Computed values

compound & space group & system & theory & result \\
\hline
tetragonal GeTaW & P4/nmm, #129 & keeping the TaVGe lattice & r2SCAN meta-GGA & nearest-neighbor distance averaged over all atoms 2.567 Å; W-site bond length averaged over the 8 nearest neighbours 2.605 Å \\
trigonal Al$_{2}$MgPt$_{9}$ & P$\bar{3}$m1, #164 & keeping the Pt$_{9}$Al$_{2}$Ga lattice & DFT (PBEsol) & nearest-neighbor distance averaged over all atoms 2.714 Å; Mg-site bond length averaged over the 12 nearest neighbours 2.755 Å \\
cubic AsCsRb$_{2}$ & Fm$\bar{3}$m, #225 & keeping the CsK$_{2}$As lattice & HSE06 hybrid DFT & nearest-neighbor distance averaged over all atoms 3.607 Å; Rb-site bond length averaged over the 8 nearest neighbours 3.607 Å \\
orthorhombic AlIn$_{3}$P$_{2}$Sb$_{2}$ & Cmm2, #35 & keeping the In$_{3}$AlP$_{2}$As$_{2}$ lattice & r2SCAN meta-GGA & nearest-neighbor distance averaged over all atoms 2.455 Å; Sb-site bond length averaged over the 4 nearest neighbours 2.650 Å \\
rhombohedral Cd$_{4}$MgS$_{4}$Se & R3m, #160 & (11$\bar{2}$0) plane strained biaxially by +2.4%, remaining dimensions unchanged & r2SCAN meta-GGA & nearest-neighbor distance averaged over all atoms 2.568 Å; minimum first-shell coordination distance d$_{min}$ of Cd 2.583 Å; largest Cd–ligand distance in the first coordination shell 2.699 Å \\
AlO$_{3}$Y perovskite & - & (001) plane strained biaxially by -2.4%, remaining dimensions unchanged & r2SCAN meta-GGA & nearest-neighbor distance averaged over all atoms 1.940 Å; minimum first-shell coordination distance d$_{min}$ of Y 2.233 Å; largest Y–ligand distance in the first coordination shell 2.540 Å \\
tetragonal Al$_{4}$Ba$_{2}$Ga$_{3}$InSr$_{2}$ & I4mm, #107 & +4.5% shear deformation between [110] and [001] & r2SCAN meta-GGA & nearest-neighbor distance averaged over all atoms 2.931 Å; minimum first-shell coordination distance d$_{min}$ of In 2.852 Å; largest In–ligand distance in the first coordination shell 2.898 Å \\
trigonal NTi$_{2}$ & P$\bar{3}$m1, #164 & +1.2% shear deformation between [11$\bar{2}$0] and [1$\bar{1}$00] & r2SCAN meta-GGA & nearest-neighbor distance averaged over all atoms 2.079 Å; minimum first-shell coordination distance d$_{min}$ of N 2.079 Å; largest N–ligand distance in the first coordination shell 2.100 Å \\
orthorhombic Cl$_{4}$SSe$_{3}$Y$_{4}$ & Fmm2, #42 & +2.25% shear deformation between [100] and [001] & r2SCAN+D3(BJ) & nearest-neighbor distance averaged over all atoms 2.703 Å; minimum first-shell coordination distance d$_{min}$ of Y 2.651 Å; largest Y–ligand distance in the first coordination shell 2.868 Å \\
β-HgS & - & (001) plane strained biaxially by +3%, remaining dimensions unchanged & r2SCAN meta-GGA & nearest-neighbor distance averaged over all atoms 2.619 Å; minimum first-shell coordination distance d$_{min}$ of Hg 2.619 Å; largest Hg–ligand distance in the first coordination shell 2.619 Å \\
RbReCl6 & R-3 & +1% biaxial strain in the (10-10) plane, other dimensions held & r2SCAN meta-GGA & nearest-neighbor distance averaged over all atoms 2.472 Å; minimum first-shell coordination distance d$_{min}$ of Rb 3.534 Å; largest Rb–ligand distance in the first coordination shell 3.674 Å \\
trigonal AsCsKNa & P$\bar{3}$m1, #164 & keeping the CsKNaP lattice & HSE06 hybrid DFT & nearest-neighbor distance averaged over all atoms 3.267 Å; As-site bond length averaged over the 3 nearest neighbours 2.995 Å \\
tetragonal BaCuZn$_{3}$ & I4mm, #107 & keeping the BaPtZn$_{3}$ lattice & r2SCAN meta-GGA & nearest-neighbor distance averaged over all atoms 2.738 Å; Cu-site bond length averaged over the 5 nearest neighbours 2.585 Å \\
cubic CsCuF$_{6}$Fr$_{2}$ & Fm$\bar{3}$m, #225 & keeping the Fr$_{2}$CsAgF$_{6}$ lattice & r2SCAN meta-GGA & nearest-neighbor distance averaged over all atoms 2.326 Å; Cu-site bond length averaged over the 6 nearest neighbours 1.918 Å \\
cubic Br$_{3}$CsIn & Fm$\bar{3}$m, #225 & keeping the CsInCl$_{3}$ lattice & DFT (PBEsol) & nearest-neighbor distance averaged over all atoms 2.945 Å; mean distance between the Br site and its first-shell neighbors 2.719 Å \\
hexagonal C$_{2}$Zr & P6/mmm, #191 & keeping the ZrB$_{2}$ lattice & r2SCAN meta-GGA & nearest-neighbor distance averaged over all atoms 2.069 Å; C-site bond length averaged over the 3 nearest neighbours 1.829 Å \\